DFT results

Calculations on Ag2GeTeS2 in Imm2 with r²SCAN+rVV10 yield a formation energy of -0.20 eV per atom.
With DFT-r2SCAN, we obtain for N₂₀Zr₁₉ in I4/m, #87 a density of 6.98 g/cm³, an energy above competing phases of 8 meV/atom, a cohesive energy of 7.15 eV/atom and a states at Fermi level of 0.31 per eV per atom.